First-principles data

Crystal & Space group & Case & Theory & Remark & Result \\
\hline
α-cristobalite SiO$_{2}$(101) slab bearing 4.9 single silanols (≡Si-OH) per square nanometer of surface & - & band of the Si-O stretch of OH bonded to Si (the higher in wavenumber of 2 such; one mode per cell) at the reacting site after the step O-SiMe3* + SiH(NMe2)3 → O-SiH(NMe2)2* + SiMe3(NMe2) (earlier: SiMe3(NMe2) binds at O-H and loses NMe2 as HNMe2), simulation cell of 1.6 nm² & rev-vdW-DF2 & such values missed their lab check in r2SCAN+rVV10; the product may have lower forms & harm. freq. 941 cm^-1 \\
HfO$_{2}$($\bar{1}$11) (monoclinic, clean surface) & - & Si atom (bonded to 4 O, and to O of the surface) of intact adsorbed Si(OEt)4, 0.76 nm⁻² coverage & r²SCAN+rVV10 & - & distance from Si to its nearest bonded O neighbour 1.68 angstrom; longest Si–O bond 1.75 angstrom; r(Si_ads–O_surf) 1.74 angstrom; height relative to the topmost heavy atom of the surface before adsorption 1.2 angstrom \\
beta-Ga$_{2}$O$_{3}$ & C2/m & point defect Nb$_{Ga}$, charge +1, spin 1/2, on the Ga site with 6 O at a mean 2.00 Å, about Cs symmetry, nucleus: Ga with 4 O at 1.82 to 1.85 Å, 3.35 Å from the atom with the most spin, mean of 2 alike & DFT-HSE06 & the isotropic part lacks core polarization & principal value of A(⁶⁹Ga) closest to zero 63.4 MHz; gallium-69 hyperfine parameter along the principal axis of second-strongest coupling 63.9 MHz; gallium-69 hyperfine parameter along the principal axis of strongest coupling 70.8 MHz \\
Mo(110) (clean) & - & band of the C-C stretch of CH bonded to two C and Mo (mixed with the bend of CH bonded to two C and two Mo; the highest in wavenumber of 3 such; 2 modes per cell) at the reacting site after the step aniline → NHPh* + H* (aniline dissociates at a bond to H), simulation cell of 1.1 nm² & r²SCAN+rVV10 & such values missed their lab check in r2SCAN+rVV10; the product may have lower forms & lower end of the band's harmonic frequency range 1400 cm^-1; upper end of the band's harmonic frequency range 1432 cm^-1 \\
amorphous In-Zn-O with In:Zn = 1:2 & - & O atom (bonded to 4 In; 3.46 Å from the defect) at an O vacancy (charge +2; the missing O was bonded to 1 In and 3 Zn; nearest metals Zn at 1.6 Å, Zn at 2.2 Å, Zn at 2.2 Å, In at 3.2 Å and In at 3.3 Å) & LAK on r²SCAN geometries & such values missed their lab check; a learned potential made the glass; includes a lasting rearrangement of the glass & electric quadrupole coupling constant C_Q of the O-17 nucleus -3.32 MHz \\
the gas-phase ion-pair formation e⁻ + SiMe2(OEt)2 → SiMe(OEt)2⁺ + CH3⁻ + e⁻ & - & - & CCSD(T)//ωB97X-D3(BJ) & not checked against measurements & thermochemical onset at 0 K 9.77 eV \\
the reactant complex of the gas-phase ligand exchange SiH3N(CH3)2 + In(CH3)3 → SiH2(CH3)(N(CH3)2) + InH(CH3)2 & - & singlet & ωB97X-D3(BJ) & - & distance between the Si and H atoms whose bond is broken in the reaction 1.48 angstrom; Mayer bond order of the Si–H bond broken in the reaction 0.96; distance between the In and C atoms whose bond is broken in the reaction 2.17 angstrom; Mayer bond order of the In–C bond broken in the reaction 1.04; distance between the Si and C atoms that become bonded in the reaction 3.52 angstrom; Mayer bond order for the silicon–carbon bond established in the course of the reaction 0.03 \\
short-circuited Rh(111)/Hf$_{0.5}$Zr$_{0.5}$O$_{2}$(111)/Rh(111) capacitor with the film in the ferroelectric Pca2_1 phase & - & 6 cation planes thick, ordered alloy, fcc Rh strained to fit the film, abrupt single-domain model, polarization counted from cubic fluorite, with 1 O removed for each outermost cation at its top interface, polarized away from the top interface, at the interface that the polarization points toward & r²SCAN+rVV10 & not checked against measurements & O(film)–Rh(electrode) contacts per unit interface area 6.6 per nm²; shortest distance from a film oxygen atom to an electrode rhodium atom 2.02 angstrom; average O–Rh contact length (O in the film, Rh in the electrode) 2.07 angstrom; Zr(film)–Rh(electrode) contacts per unit interface area 17.7 per nm²; shortest distance from a film zirconium atom to an electrode rhodium atom 2.84 angstrom; average Zr–Rh contact length (Zr in the film, Rh in the electrode) 3.34 angstrom \\